Calculated properties

gaseous Hf(NH2NH)I3 by ωB97X-D3(BJ) => magnitude of the dipole moment 5.28 D
gaseous Mo(EtCp)2H2 by PBE0-D3(BJ) => total dipole moment 0.93 D, highest occupied molecular orbital (HOMO) energy -4.85 eV, calculated energy difference between the LUMO and the HOMO 4.59 eV, vibrational zero-point energy 783.4 kJ mol⁻¹, standard molar entropy at 298 K 498 J/(mol K), wavenumber of the strongest IR-active mode in the harmonic approximation 3029 1/cm
phosphorus–gallium neutral-atom pair in isolation, sign convention: + for a positive Ga end, state: lowest found by scalar-relativistic r2SCAN => dipole moment function μ(R) at R = 0.2 Å 0.13 D, dipole moment function μ(R) at R = 0.25 Å -0.05 D, dipole moment function μ(R) at R = 0.3 Å -3.77 D, dipole moment function μ(R) at R = 0.35 Å -3.82 D, dipole moment function μ(R) at R = 0.4 Å -3.69 D, dipole moment function μ(R) at R = 0.45 Å -0.02 D
gaseous Sn(N(CH3)2)4 by ωB97X-D3(BJ) => magnitude of the dipole moment 0.01 D
lutetium–bismuth neutral-atom pair in isolation, sign convention: + for a positive Bi end, state: lowest found by scalar-relativistic r2SCAN => dipole moment function μ(R) at R = 1.6 Å -0.88 D, dipole moment function μ(R) at R = 1.8 Å -1.47 D, dipole moment function μ(R) at R = 2 Å -2.86 D, dipole moment function μ(R) at R = 2.2 Å -4.15 D, dipole moment function μ(R) at R = 2.4 Å -5.09 D, dipole moment function μ(R) at R = 2.6 Å -5.71 D
aluminum–cadmium neutral-atom pair in isolation, sign convention: + for a positive Cd end, state: lowest found by scalar-relativistic r2SCAN => dipole moment function μ(R) at R = 0.5 Å 1.08 D, dipole moment function μ(R) at R = 0.6 Å 2.14 D, dipole moment function μ(R) at R = 0.7 Å 2.39 D, dipole moment function μ(R) at R = 0.8 Å 0.47 D, dipole moment function μ(R) at R = 0.9 Å 0.75 D, dipole moment function μ(R) at R = 1 Å 0.05 D
gaseous CaS, name: calcium monosulfide by ωB97M-V without VV10//ωB97X-D3(BJ) => permanent electric dipole moment 11.17 D
nitrogen–cadmium neutral-atom pair in isolation, sign convention: + for a positive Cd end, state: lowest found by scalar-relativistic r2SCAN => dipole moment function μ(R) at R = 1 Å -0.67 D, dipole moment function μ(R) at R = 1.1 Å 0.12 D, dipole moment function μ(R) at R = 1.2 Å 0.95 D, dipole moment function μ(R) at R = 1.3 Å 1.77 D, dipole moment function μ(R) at R = 1.4 Å 2.50 D, dipole moment function μ(R) at R = 1.5 Å 3.11 D